## hexagonal WCu5 [P6322, No. 182], under +5.4% shear between [1-100] and [11-20]
DFT (PBEsol) results
DOS near E_F (about ±0.4 eV): 0.660 states/eV per atom
energy relative to the unstrained structure: 6.835 meV per atom
shearing stress: 3.339 GPa